Calculated properties

DFT-r2SCAN run on InGaZnO4 in the amorphous phase, Zn atom (bonded to 5 O; 3.93 Å from the defect) at interstitial H (charge +1; as a hydroxyl; nearest metals Zn at 2.2 Å, In at 2.6 Å, Ga at 2.7 Å, In at 2.8 Å and Ga at 2.9 Å) (remark: not checked against measurements; a learned potential made the glass; without the cell's charged background, about 0.2 eV higher per unit of positive charge; with the core hole its sign may differ) finished: Zn 1s XPS binding energy shift (initial-state approximation) referenced to the mean of all Zn sites in the defect-free film = -0.31 eV, Zn 1s binding energy shift in the initial-state approximation, relative to the same atom without the defect = -0.07 eV